{"compound": "Li2CuMoWO8", "space_group": "P1", "method": "DFT-PBE", "mean Mo–neighbor distance (5 nearest neighbors) [Å]": 1.891}